Calculated properties

compound  space group  case  functional  remark  result
Zr₃Al₄C₆  R-3m  -  r2SCAN with spin–orbit coupling  The undoped crystal's own electrons and holes change the coefficient by 10 μV/K or more up to 10²¹ per cm³ at 300 K, up to 10²¹ at 600 K and up to 10²¹ at 900 K, and the second set's often at heavier doping and lower temperature too. Those values hang on the overlap, and on giving electrons and holes the same relaxation time. r2SCAN can close a real gap. HSE06 gives these bands no gap  300 K conductivity-to-relaxation-time ratio (undoped) 130 ×10¹⁸ per Ω m s; 600 K conductivity-to-relaxation-time ratio (undoped) 140 ×10¹⁸ per Ω m s; 900 K conductivity-to-relaxation-time ratio (undoped) 140 ×10¹⁸ per Ω m s
AgGaGeSe₄  I-4  T/K = 300  r2SCAN+rVV10  -  frequency at which the normalised accumulated lattice thermal conductivity for 100 nm crystallites reaches 50% 35 cm-1; frequency at which the normalised accumulated lattice thermal conductivity for 100 nm crystallites reaches 90% 78 cm-1